Simulation summary

AgAlSeS in I2₁2₁2₁, #24 by GAM -> CBM effective mass 0.20 m0
MgMn₂SnO₆ in R3, #146, Cl dopant on an O site (Cl(O)) (site 1 of 2), 1 of 24 replaced by HISS -> calculated widest band gap in the vicinity of the Fermi level 2.109 eV, calculated E_gap (HOMO-LUMO) 2.109 eV, net spin magnetisation per cell 33 Bohr magnetons, maximum local spin moment 4.361 Bohr magnetons
Heusler TaCo₂Ga, (110)-oriented surface, film thickness 4.2 Å by WC (remark: doubtful: it includes the strain energy of another functional's geometry) -> surface energy γ 2.5 J m-2
MoVS₃Se in Pmm2, #25, Bi dopant on a S site (Bi(S)) (site 2 of 3), 1 of 12 replaced by r²SCAN (remark: doubtful: it includes the strain energy of another functional's geometry) -> substitutional energy 2.1 eV